Simulation summary

the transition state of the gas-phase protolysis Al(CH3CH(CH3)O)(CH3)2 + HBr → Al(CH3CH(CH3)O)(CH3)Br + CH4, singlet path by ωB97X-D3(BJ) => H-C distance (forming bond) 1.69 Å, H-C Mayer bond order (forming bond) 0.19
transition state of the gas-phase protolysis Ti(CH3)2Cp2 + HI → Ti(CH3)Cp2I + CH4, step 1 of the 2-step singlet mechanism by ωB97X-D3(BJ) => H-C distance (bond that the reaction forms) 1.58 Å, H-C Mayer bond order (bond that the reaction forms) 0.23
TS of the protolysis Ga(C2H5)2(NH2)(g) + NH3(g) → Ga(C2H5)(NH2)2(g) + C2H6(g), singlet-state reaction by ωB97X-D3(BJ) => H-C distance (forming bond) 1.44 Å, H-C Mayer bond order (forming bond) 0.43
the transition state of the gas-phase protolysis Si(CH3)4 + N2H4 → Si(CH3)3(NHNH2) + CH4, singlet path by ωB97X-D3(BJ) => H-C distance (forming bond) 1.67 Å, H-C Mayer bond order (forming bond) 0.32
reactant complex of the gas-phase protolysis TaH3Cp2 + HCl → TaH3CpCl + CpH, 2S+1 = 1 by ωB97X-D3(BJ) => H-C distance (bond that the reaction forms) 2.76 Å, H-C Mayer bond order (bond that the reaction forms) 0.00
transition state of the gas-phase protolysis ScCp2Cl + HI → ScCpClI + CpH, singlet-state reaction by ωB97X-D3(BJ) => H-C distance (forming bond) 1.56 Å, H-C Mayer bond order (forming bond) 0.26
the reactant complex of the gas-phase protolysis In(CH3O)2(CH3) + CH3OH → In(CH3O)3 + CH4, singlet by ωB97X-D3(BJ) => H-C distance (bond that the reaction forms) 4.02 Å, H-C Mayer bond order (bond that the reaction forms) 0.00
the transition state of the gas-phase protolysis Rh(CH2CHCH2)(CO)2 + HBr → RhBr(CO)2 + CH3CHCH2, singlet path by ωB97X-D3(BJ) => H-C distance (forming bond) 1.55 Å, H-C Mayer bond order (forming bond) 0.27
TS of the protolysis Pt(CH3)2(CO)2(g) + CH3CH2OH(g) → Pt(CH3CH2O)(CH3)(CO)2(g) + CH4(g), singlet-state reaction by ωB97X-D3(BJ) => H-C distance (forming bond) 1.36 Å, H-C Mayer bond order (forming bond) 0.52
gas-phase protolysis Pt(CH3)3Cp + CH3OH → Pt(CH3O)(CH3)3 + CpH by ωB97X-D3(BJ) => H-C distance (new bond in the second product) 1.11 Å, H-C Mayer bond order (new bond in the second product) 0.92
reactant complex (RC) of the protolysis Ti(CH3)Cl3(g) + CH3OH(g) → Ti(CH3O)Cl3(g) + CH4(g), 2S+1 = 1 by ωB97X-D3(BJ) => H-C distance (bond that the reaction forms) 3.56 Å, H-C Mayer bond order (bond that the reaction forms) 0.00
proton-transfer transition state of the gas-phase ligand exchange Co(CH2CHCH2)(CO)3 + CH3CH(CH3)OH → Co(CH3CH(CH3)O)(CO)3 + CH3CHCH2, singlet-state reaction by ωB97X-D3(BJ) => H-C distance (forming bond) 1.39 Å, H-C Mayer bond order (forming bond) 0.55
transition state of the gas-phase protolysis Pt(MeCp)(CH3)2Cl + HCl → Pt(MeCp)(CH3)Cl2 + CH4, step 1 of the 2-step singlet mechanism by ωB97X-D3(BJ) => H-C distance (bond that the reaction forms) 1.29 Å, H-C Mayer bond order (bond that the reaction forms) 0.48
product complex of the gas-phase protolysis RuCp2 + CH3SH → Ru(CH3S)Cp + CpH, 2S+1 = 1 by ωB97X-D3(BJ) => H-C distance (bond that the reaction forms) 1.10 Å, H-C Mayer bond order (bond that the reaction forms) 0.94
TS of the protolysis Si(CH3)3(OCH3)(g) + CH3OH(g) → Si(CH3)2(OCH3)2(g) + CH4(g), singlet-state reaction by ωB97X-D3(BJ) => H-C distance (forming bond) 1.55 Å, H-C Mayer bond order (forming bond) 0.31
the transition state of the gas-phase protolysis Ga(CH3O)2(CH3) + CH3OH → Ga(CH3O)3 + CH4, singlet path by ωB97X-D3(BJ) => H-C distance (forming bond) 1.42 Å, H-C Mayer bond order (forming bond) 0.44
transition state of the gas-phase protolysis Ru(dmpd)2 + HI → Ru(dmpd)I + Hdmpd, singlet path, step 2 of 2; Hdmpd: 2,4-dimethyl-1,3-pentadiene, dmpd: 2,4-dimethylpentadienyl by ωB97X-D3(BJ) => H-C distance (bond that the reaction forms) 1.12 Å, H-C Mayer bond order (bond that the reaction forms) 0.85
reactant complex (RC) of the protolysis Ti(CH3)Cl3(g) + N2H4(g) → Ti(NH2NH)Cl3(g) + CH4(g), 2S+1 = 1 by ωB97X-D3(BJ) => H-C distance (bond that the reaction forms) 2.92 Å, H-C Mayer bond order (bond that the reaction forms) 0.00
transition state of the gas-phase protolysis AlH(CH3CH(CH3)O)(CH3) + H2 → AlH2(CH3CH(CH3)O) + CH4, singlet-state reaction by ωB97X-D3(BJ) => H-C distance (forming bond) 1.48 Å, H-C Mayer bond order (forming bond) 0.30
TS of the protolysis SiH(CH3)2(OCH3)(g) + CH3OH(g) → SiH(CH3)(OCH3)2(g) + CH4(g), singlet-state reaction by ωB97X-D3(BJ) => H-C distance (forming bond) 1.54 Å, H-C Mayer bond order (forming bond) 0.32
TS of the protolysis Nb(CH3)3Cl2(g) + N2H4(g) → Nb(NH2NH)(CH3)2Cl2(g) + CH4(g), singlet-state reaction by ωB97X-D3(BJ) => H-C distance (forming bond) 1.43 Å, H-C Mayer bond order (forming bond) 0.41